Calculated properties

compound, space group, system, functional, remark, result
isolated neutral Co–Ag atom pair, -, "for the lowest state found, signed by the polarity of the silver end", scalar-relativistic r²SCAN, -, dipole moment (0.3 Å apart) 1.08 D; dipole moment (0.35 Å apart) 1.89 D; dipole moment (0.4 Å apart) 2.36 D; dipole moment (0.45 Å apart) 2.71 D; dipole moment (0.5 Å apart) 1.56 D; dipole moment (0.6 Å apart) 1.32 D
diamond cubic silicon, -, "Au on a lattice site neighboring the H interstitial, charge 0, spin 1, about Cs symmetry, nucleus: Si with 3 Si at 2.33 to 2.35 Å and 1 Au at 2.36 Å, 2.36 Å from the atom with the most spin", PBEsol on HSE06 geometries, the ground state is unsure, net spin on the atom (in its Voronoi cell) 0.098 electrons
gaseous InI, -, name: indium monoiodide, CCSD(T)//ωB97X-D3(BJ), "not checked against measurements; probably a little low, as the bonds to iodine come out too short", vertical electron affinity 0.50 eV; anion vertical detachment energy 0.68 eV
amorphous In-Ga-Zn oxide (In:Ga:Zn = 10:1:1), -, "In atom (bonded to 6 O at 2.13 to 2.43 Å), defect-free, quenched sample 2", HSE06 on r²SCAN geometries, "such values missed their lab check, which had only other elements; a learned potential made the glass", quadrupole coupling C_Q of ¹¹⁵In 226 MHz
"bare CoSi2(111), ending in a Si-Co-Si trilayer", -, "C atom (bonded to 3 H and N; one of 6 alike) of intact adsorbed ZrCp(NMe2)3, coverage 0.91 per nm²", r²SCAN ΔSCF on r²SCAN+rVV10 geometries, "its lab check passed, but had no case like this", "core-level C 1s binding energy (from the Fermi level, calibrated to one measured line) 285.38 eV"
tetragonal TiAl (titanium aluminide), P4/mmm, "randomly distributed Al_Ti substitutional defects, 6% of Ti sites, equivalent to 2.9 per 100 total lattice sites", GGA-PBEsol, -, density 3.88 g/cm³; volume change from the perfect crystal with as many sites (uncertain by 0.5 points or more) -0.1 %
monoclinic As2Se3, P21/c, interstitial Zn, r²SCAN+rVV10 with HSE06 band edges, a lower state may be missing, transition level above valence band (+2/0) 1.18 eV; transition level below conduction band (+2/0) 0.81 eV
isolated slab with 8 metal-atom layers built from bulk P42/nmc HfO₂ in the (112) orientation, -, "indexed in a 3.6 × 3.6 × 5.2 Å basis, double-sided NH₃ adsorption, 1 per side per 36 Å² cell", PBEsol on r²SCAN+rVV10 geometries, not checked against measurements, energy of the crystal that it was cut from relative to the bulk monoclinic (P21/c) phase 134.8 meV per cation
orthorhombic Ni₂Si (dinickel silicide), Pnma, Ni–Si vacancy pair, r²SCAN + transition-state theory with r²SCAN vibrations, this method missed its lab check on diffusion in compounds; a lower path may exist, log10 of the defect's own diffusion coefficient in cm²/s at 300 °C (along c) -11.7
bare C54-TiSi2(001), -, "C atom (bonded to O and 2 C, and to Si of the surface) of intact adsorbed acetone, coverage 0.64 per nm²", RPBE ΔSCF on r²SCAN+rVV10 geometries, "its lab check passed, but had no case like this; the thin slab distorts; the surface is metastable, as it has a lower form", "core-level C 1s binding energy (from the Fermi level, calibrated to one measured line) 285.69 eV"
CHBrI⁺ + Cl + 2e⁻ channel in electron ionization of gaseous CHClBrI, -, -, CCSD(T)//ωB97X-D3(BJ), -, thermochemical threshold energy at 0 K 11.01 eV
InP(110) (clean surface), -, "Hf atom (bonded to 4 Cl, and to P of the surface) of intact adsorbed HfCl4, at a coverage of 0.68/nm²", r²SCAN ΔSCF on r²SCAN+rVV10 geometries, "not checked against measurements; less sure, as electrons probably drifted into a level that the hole pulls down; less sure for a transition metal in a compound", core-level Hf 4f7/2 binding-energy shift (relative to Hf bonded to 4 Cl in gaseous HfCl4) -2.42 eV; final-state (screening) part of the Hf 4f7/2 shift (relative to Hf bonded to 4 Cl in gaseous HfCl4) -2.13 eV
H-free a-SiO_xC_y with 9 at.% C (cell composition Si₄₂C₁₀O₆₄), -, "one H2O molecule, transition-state structure in a ring of 7 Si, 2 C and 5 O atoms at the bottleneck of a single cell, with a closest contact of 1.69 Å (H–O), centered 1.54 Å from the nearest atom in the unperturbed amorphous network", r²SCAN+rVV10, "the glass is a bond-switching model; for the intact gas, which may also react with the glass", harmonic wavenumber of the guest with the glass held still (highest mode) 3620 cm-1; harmonic wavenumber of the guest with the glass held still (2nd highest mode) 3540 cm-1; harmonic wavenumber of the guest with the glass held still (3rd highest mode) 1610 cm-1; harmonic wavenumber of the guest with the glass held still (4th highest mode) 750 cm-1; harmonic wavenumber of the guest with the glass held still (5th highest mode) 600 cm-1; harmonic wavenumber of the guest with the glass held still (6th highest mode) 490 cm-1
trigonal SiO₂ (silica), P3₁21, "low-quartz structure, uniaxial strain ⊥ (0001), laterally clamped", r²SCAN, -, true tensile stress (at 15% tensile strain) 20.4 GPa; true tensile stress (at 18% tensile strain) 26.5 GPa; true tensile stress (at 21% tensile strain) 32.4 GPa; true tensile stress (at 24% tensile strain) 37.9 GPa; true tensile stress (at 27% tensile strain) 43.1 GPa; true tensile stress (at 30% tensile strain) 48.0 GPa
an O vacancy with added H near the interface of amorphous SiO2 on amorphous InGaZnO4 (model 2), -, 0.5 Å into the amorphous InGaZnO4 from interface 1, r²SCAN, one site in one model; includes a wider rearrangement of the stack; a lower structure may be missing; the passivant doesn't stay bonded at the defect; not checked against measurements, binding energy (positive if bound) relative to a free H atom (Fermi level at the VBM of amorphous InGaZnO4) 4.34 eV; binding energy (positive if bound) relative to a free H atom (Fermi level at mid-gap of amorphous InGaZnO4) 3.59 eV; binding energy (positive if bound) relative to a free H atom (Fermi level at the CBM of amorphous InGaZnO4) 2.83 eV
gas-phase reaction SiCl3(CH2CH2CH3) + Si(O)(OSiH3)3 → SiCl3(CH2CH2CH2) + Si(OH)(OSiH3)3, -, "second reactant: a molecular model of a non-bridging oxygen, which is an Si-O radical; surface modeled: silica", ωB97M-V//ωB97X-D3(BJ), -, Eckart tunneling factor at the highest transition state (100 °C) 1; Eckart tunneling factor at the highest transition state (200 °C) 1; Eckart tunneling factor at the highest transition state (300 °C) 1; Eckart tunneling factor at the highest transition state (400 °C) 1
dissociative electron capture by gaseous CH₂FO to give HCHO + F⁻, -, parent molecule: fluoromethoxy radical, PBE0-D3(BJ)//ωB97X-D3(BJ), not checked against measurements, thermochemical threshold energy at 0 K -1.17 eV
elementary step CHNHC* + * → CNHC* + H* on Ni(111), -, -, rev-vdW-DF2, not checked against measurements, reaction energy (each species adsorbed separately) 0.19 eV
a-Si₃N₄ with 4.3 NH₂/nm² and 4.3 NH/nm², -, "reaction N-H* + Ru(tmm)(CO)3 → N-Ru(CO)3(tmm·H)* (Ru(tmm)(CO)3 = tricarbonyl(trimethylenemethane)ruthenium) at a full inhibitor layer of trichloro(propyl)silane (bound by Si(nPr)Cl3 + H* → SiC3H7Cl2* + HCl; 2.6 per nm²), 1.16 nm² supercell", ωB97M-V//r²SCAN+rVV10, "not checked against measurements; a higher saddle may lie on the way; from a constrained structure, not a true saddle; its edge-sharing tetrahedra may be unusually reactive; one patch of a glass that a learned potential made; the slab has a lower form", "transition-state energy (relative to the separated reactants) 2.12 eV; activation barrier (from the adsorbed state) 2.80 eV; shift of the transition-state energy by the inhibitor (inhibited less uninhibited surface, each at its best site) 1.57 eV"
gaseous La(CF3)2, -, name: bis(trifluoromethyl)lanthanum, r²SCAN-D4//ωB97X-D3(BJ), not checked against measurements, anion vertical detachment energy (the anion is rearranged) 1.44 eV
clean (0001) surface of ruthenium, -, "reaction [C5H14NSi]* + RuCpEt(CO)2 → Et* + [C5H14NSi]Ru(C5H5)(CO)2* (RuCpEt(CO)2 = dicarbonyl(cyclopentadienyl)(ethyl)ruthenium) at a full inhibitor layer of (dimethylamino)trimethylsilane (bound by SiMe3(NMe2) → SiC5H14N* + ½ H2; 1.9 per nm²), 1.57 nm² supercell", r²SCAN+rVV10, "not checked against measurements; from a constrained structure, not a true saddle", transition-state energy (relative to the separated reactants) 2.83 eV; activation barrier (from the adsorbed state) 3.41 eV
"ABC-type thermal ALD of Mo on Mo(110) (A = MoCp(CO)2(NO), B = O₂, C = H₂)", -, "doses: 10 Pa for 2 s then 100 Pa for 10 s then 100 Pa for 10 s, with 5 s purges", a mean-field microkinetic model on RPBE//rev-vdW-DF2 (worse than guessing on published processes), "this model missed its lab check; the model has no sink for the precursor's carbon, so any that stays limits growth; saturation is unsure, as dense layers rebuild the surface; no growth of Mo, with solid Mo4O11 favoured; that may be false, as this functional puts deposition too far uphill; not yet steady", net Mo growth per cycle (200 °C) 0.0080 atoms/nm²
gaseous BEt2Cl, -, name: chlorodiethylborane, ωB97M-V without VV10//ωB97X-D3(BJ), -, dipole moment 1.58 D
orthorhombic B₂Mo₂Os, Pnnm, "relaxed using the r2SCAN functional, c the shortest axis and b the longest", LAK, -, ballistic conductance per area (across the (001) plane) 0.740 ×10¹⁵ S/m²; ballistic conductance per area (across the (100) plane) 0.514 ×10¹⁵ S/m²; ballistic conductance per area (across the (010) plane) 0.618 ×10¹⁵ S/m²; ballistic conductance per area (across the (110) plane) 0.557 ×10¹⁵ S/m²; ballistic conductance per area (across the (101) plane) 0.700 ×10¹⁵ S/m²; ballistic conductance per area (across the (011) plane) 0.726 ×10¹⁵ S/m²
gas-phase reaction TaI5 → TaI4 + I, -, -, CCSD(T)//PBE0-D3(BJ), -, bond dissociation enthalpy at 298 K 181.5 kJ/mol
cubic Al₃Sc (scandium trialuminide), Pm3̄m, "Sc-site Ge, chemical potentials bounded by the elemental phases or spontaneous vacancy formation, competing compounds not considered", optB86b-vdW on r²SCAN geometries, not checked against measurements, "solution energy (Al-rich, Ge from bulk Ge) 1.23 eV; solution energy (Sc-rich, Ge from bulk Ge) 3.15 eV"
the transition state of the gas-phase silylation TiCl4 + Si2Cl6 → Ti(SiCl3)Cl3 + SiCl4, -, singlet path, ωB97X-D3(BJ), -, magnitude of the imaginary frequency 139 cm-1; Ti-Cl distance (additional bond between the two reactants) 2.48 Å; Ti-Cl Mayer bond order (additional bond between the two reactants) 0.54; Ti-Si distance (additional bond between the two reactants) 3.29 Å; Ti-Si Mayer bond order (additional bond between the two reactants) 0.15; total Hirshfeld charge on the first reactant's atoms -0.04 e
isolated neutral Mo–Bi atom pair, -, "lowest electronic state found, unrestricted calculation", scalar-relativistic LDA, unlike r2SCAN's, net number of unpaired spins (0.5 Å apart) 3; net number of unpaired spins (1.5 Å apart) 1
zinc-blende SiGe, F-43m, "B on Ge's site next to a vacancy of Si, an ordered alloy, in its lowest form at each charge", r²SCAN, not checked against measurements, "lowest principal value of the elastic dipole (positive if it expands the crystal) (charge +1, Fermi level at the valence band top) -14.8 eV; middle principal value of the elastic dipole (positive if it expands the crystal) (charge +1, Fermi level at the valence band top) -14.8 eV; highest principal value of the elastic dipole (positive if it expands the crystal) (charge +1, Fermi level at the valence band top) -0.7 eV"
the gas-phase dissociative electron attachment e⁻ + Si(CF3) → Si + CF3⁻, -, -, PBE0-D3(BJ)//ωB97X-D3(BJ), not checked against measurements, thermochemical threshold energy at 0 K 1.22 eV
the reaction SiClI2* → SiClI* + I* on Mo/Si-terminated tetragonal MoSi2(110), -, -, RPBE//rev-vdW-DF2, further bonds break past the saddle, activation barrier from the adsorbed reactant 0.12 eV
"Ge(111), with one H on each top Ge atom", -, "etch step (*Ge)GeH3 + H(g) → *Ge• + GeH4(g) (H• breaking the last Ge-Ge back bond; once the site has reacted with 2 H2), 1.25 nm² cell", r²SCAN+rVV10, not checked against measurements; may include the relief of strain in an etched pit, "reaction energy (from the separated reactants to the separated products) -1.72 eV; reaction energy (from the separated reactants to the adsorbed products, before desorption) -1.97 eV; desorption energy of the gaseous product 0.25 eV"